Calculated properties

Task: estimate the GGA-PBEsol result for In migration by the vacancy mechanism in Rh (Fm-3m) (path: the lowest for long-range travel, on Rh's site, paired with a vacancy of Rh) (remark: this method missed its lab check).
Answer: lowest eigenvalue of the saddle-point elastic dipole tensor relative to the orientation-averaged ground state (positive for lattice expansion) -1.9 eV, middle eigenvalue of ΔP = P_saddle − ⟨P_ground state⟩, with ⟨ ⟩ the average over orientations (positive for lattice expansion) 2.7 eV and highest principal value of the activation elastic dipole tensor (saddle point minus orientation-averaged ground state, positive for expansion) 14.6 eV